Calculations on the surface reaction CH<sub>3</sub>C(C)CHC(CH<sub>3</sub>)CH<sub>2</sub>O_ads → CH<sub>3</sub>C(C)CHC(CH<sub>3</sub>)CHO_ads + H_ads on single-crystal Ru(0001) with harmonic transition-state theory on r2SCAN+rVV10//rev-vdW-DF2 (remark: the same calculation in rev-vdW-DF2 missed its lab check on barriers) yield a base-10 logarithm of the forward reaction rate constant in s⁻¹ at 200 °C of 7.7, a base-10 logarithm of the forward reaction rate constant in s⁻¹ at 300 °C of 8.7, a base-10 logarithm of the forward reaction rate constant in s⁻¹ at 400 °C of 9.5 and a log10 of the reverse reaction rate per site in s⁻¹ at unit coverages and 300 °C of 3.5.

Calculations on the reaction TiI* → Ti* + I* on Al-terminated Al3Ti(110) with harmonic transition-state theory on r2SCAN+rVV10//rev-vdW-DF2 (remark: the same calculation in rev-vdW-DF2 missed its lab check on barriers) yield a base-10 logarithm of the forward reaction rate constant in s⁻¹ at 200 °C of 2.0, a base-10 logarithm of the forward reaction rate constant in s⁻¹ at 300 °C of 3.8, a base-10 logarithm of the forward reaction rate constant in s⁻¹ at 400 °C of 5.1 and a log10 of the reverse reaction rate per site in s⁻¹ at unit coverages and 300 °C of 11.1.

With harmonic transition-state theory on RPBE//rev-vdW-DF2, we obtain for surface decomposition of CH<sub>3</sub>CH(CH<sub>3</sub>)NCHCH<sub>3</sub>* to CH<sub>3</sub>CH(CH<sub>3</sub>)NCCH<sub>3</sub>* + H* on the Al termination of θ-CuAl<sub>2</sub>(001) a base-10 logarithm of the forward reaction rate constant in s⁻¹ at 200 °C of 4.6, a base-10 logarithm of the forward reaction rate constant in s⁻¹ at 300 °C of 6.2, a base-10 logarithm of the forward reaction rate constant in s⁻¹ at 400 °C of 7.4, a log10 of the reverse reaction rate per site in s⁻¹ at unit coverages and 300 °C of 9.8 and a log10 of the reactive sticking probability at 300 °C of -5.6.

With harmonic transition-state theory on rev-vdW-DF2, we obtain for the reaction cyclo[CH(SiCl2)CHCHCHCH]* → (Cp)* + SiCl2* on Si-terminated IrSi(011) (axes b < a < c) (remark: this method missed its lab check on barriers) a base-10 logarithm of the forward reaction rate constant in s⁻¹ at 200 °C of 2.2, a base-10 logarithm of the forward reaction rate constant in s⁻¹ at 300 °C of 4.3, a base-10 logarithm of the forward reaction rate constant in s⁻¹ at 400 °C of 5.7 and a log10 of the reverse reaction rate per site in s⁻¹ at unit coverages and 300 °C of 6.4.

Calculations on the MoO(CH<sub>3</sub>)Cl* fragmentation step giving MoOCl* + CH<sub>3</sub>* on an Mo(110) slab with harmonic transition-state theory on r2SCAN+rVV10//rev-vdW-DF2 (remark: the same calculation in rev-vdW-DF2 missed its lab check on barriers; an earlier saddle may be higher) yield a base-10 logarithm of the forward reaction rate constant in s⁻¹ at 200 °C of 11.2, a base-10 logarithm of the forward reaction rate constant in s⁻¹ at 300 °C of 11.4, a base-10 logarithm of the forward reaction rate constant in s⁻¹ at 400 °C of 11.6 and a log10 of the reverse reaction rate per site in s⁻¹ at unit coverages and 300 °C of 6.1.

With harmonic transition-state theory on rev-vdW-DF2, we obtain for the reaction Al(CH3CH(CH2)CH3)I2* → AlI2* + CH3CH(CH2)CH3* on Al-terminated Al3Ta(110) (remark: this method missed its lab check on barriers; no saddle was found on the path) a base-10 logarithm of the forward reaction rate constant in s⁻¹ at 200 °C of 8.8, a base-10 logarithm of the forward reaction rate constant in s⁻¹ at 300 °C of 9.7, a base-10 logarithm of the forward reaction rate constant in s⁻¹ at 400 °C of 10.4, a log10 of the reverse reaction rate per site in s⁻¹ at unit coverages and 300 °C of 13.1 and a log10 of the reactive sticking probability at 300 °C of 0.0.

Calculations on the reaction Rh(CH3)Cl2* → RhCl2* + CH3* on Rh(111) with harmonic transition-state theory on r2SCAN+rVV10//rev-vdW-DF2 (remark: the same calculation in rev-vdW-DF2 missed its lab check on barriers; the slab's lower magnetic state isn't used) yield a base-10 logarithm of the forward reaction rate constant in s⁻¹ at 200 °C of 8.8, a base-10 logarithm of the forward reaction rate constant in s⁻¹ at 300 °C of 9.4, a base-10 logarithm of the forward reaction rate constant in s⁻¹ at 400 °C of 9.7 and a log10 of the reverse reaction rate per site in s⁻¹ at unit coverages and 300 °C of 7.6.

With harmonic transition-state theory on RPBE//rev-vdW-DF2, we obtain for the elementary step CHCHCHCHCHO* + O* → CHCHCHCCHO* + OH* on Ir(111) a lg(k<sub>f</sub>/s⁻¹) at 200 °C, site-normalised, unit coverages of 2.5, a lg(k<sub>f</sub>/s⁻¹) at 300 °C, site-normalised, unit coverages of 4.5, a lg(k<sub>f</sub>/s⁻¹) at 400 °C, site-normalised, unit coverages of 5.9 and a log10 of the reverse reaction rate per site in s⁻¹ at unit coverages and 300 °C of 3.0.

Calculations on the reaction CHNH* → HCN* + H* on Si-terminated PtSi(011) (axes b < a < c) with harmonic transition-state theory on rev-vdW-DF2 (remark: this method missed its lab check on barriers) yield a base-10 logarithm of the forward reaction rate constant in s⁻¹ at 200 °C of 0.7, a base-10 logarithm of the forward reaction rate constant in s⁻¹ at 300 °C of 3.1, a base-10 logarithm of the forward reaction rate constant in s⁻¹ at 400 °C of 4.8 and a log10 of the reverse reaction rate per site in s⁻¹ at unit coverages and 300 °C of 1.7.

With harmonic transition-state theory on RPBE//rev-vdW-DF2, we obtain for the reaction Al(CH3)(Cp)* → Al(Cp)* + CH3* on Al-terminated γ-TiAl(110) a base-10 logarithm of the forward reaction rate constant in s⁻¹ at 200 °C of 12.2, a base-10 logarithm of the forward reaction rate constant in s⁻¹ at 300 °C of 12.3, a base-10 logarithm of the forward reaction rate constant in s⁻¹ at 400 °C of 12.3 and a log10 of the reverse reaction rate per site in s⁻¹ at unit coverages and 300 °C of 9.0.

With harmonic transition-state theory on rev-vdW-DF2, we obtain for H<sub>2</sub>O* dissociation into OH* and H* on the Si-terminated (112) surface of tetragonal MoSi<sub>2</sub> with 14.5 preadsorbed O atoms per nm² (1.24 nm² surface supercell) (remark: this method missed its lab check on clean surfaces' barriers; the surface itself rearranges; the layer has a lower arrangement that the search missed; the barrier may be too high, as the path starts above the reactants' lowest state; the layer rearranges into a higher form than its reference, and a lower one may exist; may include a further rebuilding of the surface) a base-10 logarithm of the forward reaction rate constant in s⁻¹ at 200 °C of -1.7, a base-10 logarithm of the forward reaction rate constant in s⁻¹ at 300 °C of 1.0 and a base-10 logarithm of the forward reaction rate constant in s⁻¹ at 400 °C of 2.8.

Calculations on the reaction cyclo[CH(CH3)CH2CH2CH2CH2]* → cyclo[C(CH3)CH2CH2CH2CH2]* + H* on Pt(111) with harmonic transition-state theory on rev-vdW-DF2 (remark: this method missed its lab check on barriers) yield a base-10 logarithm of the forward reaction rate constant in s⁻¹ at 200 °C of 5.0, a base-10 logarithm of the forward reaction rate constant in s⁻¹ at 300 °C of 6.3, a base-10 logarithm of the forward reaction rate constant in s⁻¹ at 400 °C of 7.2, a log10 of the reverse reaction rate per site in s⁻¹ at unit coverages and 300 °C of 5.8 and a log10 of the reactive sticking probability at 300 °C of -3.5.

Calculations on the reaction Co(acac)3* → Co(CH3C(O)CHC(CH2)O)(acac)2* + H* on Al/Co-terminated CoAl(110) (acac: acetylacetonate) with harmonic transition-state theory on r2SCAN+rVV10//rev-vdW-DF2 (remark: the same calculation in rev-vdW-DF2 missed its lab check on barriers; the slab's lower magnetic state isn't used) yield a base-10 logarithm of the forward reaction rate constant in s⁻¹ at 200 °C of 11.6, a base-10 logarithm of the forward reaction rate constant in s⁻¹ at 300 °C of 11.8, a base-10 logarithm of the forward reaction rate constant in s⁻¹ at 400 °C of 11.9 and a log10 of the reactive sticking probability at 300 °C of 0.0.

Calculations on the dissociation of adsorbed CH<sub>4</sub> into adsorbed CH<sub>3</sub> and H on Si/Ti-terminated C54 TiSi<sub>2</sub>(131) (a < b < c setting) with harmonic transition-state theory on rev-vdW-DF2 (remark: this method missed its lab check on barriers) yield a base-10 logarithm of the forward reaction rate constant in s⁻¹ at 200 °C of 3.7, a base-10 logarithm of the forward reaction rate constant in s⁻¹ at 300 °C of 5.2, a base-10 logarithm of the forward reaction rate constant in s⁻¹ at 400 °C of 6.2, a log10 of the reverse reaction rate per site in s⁻¹ at unit coverages and 300 °C of 8.5 and a log10 of the reactive sticking probability at 300 °C of -5.4.

Calculations on the reaction AlCpCl* → AlCl* + (Cp)* on Al/Ir-terminated IrAl(110) with harmonic transition-state theory on r2SCAN+rVV10//rev-vdW-DF2 (remark: the same calculation in rev-vdW-DF2 missed its lab check on barriers) yield a base-10 logarithm of the forward reaction rate constant in s⁻¹ at 200 °C of 7.5, a base-10 logarithm of the forward reaction rate constant in s⁻¹ at 300 °C of 8.6, a base-10 logarithm of the forward reaction rate constant in s⁻¹ at 400 °C of 9.3 and a log10 of the reverse reaction rate per site in s⁻¹ at unit coverages and 300 °C of 10.7.

With harmonic transition-state theory on RPBE//rev-vdW-DF2, we obtain for the reaction iPr-amd* + H2O* → HiPr-amd* + OH* on Cu(111) (HiPr-amd: N,N'-diisopropylacetamidine, iPr-amd: N,N'-diisopropylacetamidinate) a lg(k<sub>f</sub>/s⁻¹) at 200 °C, site-normalised, unit coverages of 7.4, a lg(k<sub>f</sub>/s⁻¹) at 300 °C, site-normalised, unit coverages of 8.0, a lg(k<sub>f</sub>/s⁻¹) at 400 °C, site-normalised, unit coverages of 8.4 and a log10 of the reverse reaction rate per site in s⁻¹ at unit coverages and 300 °C of 7.4.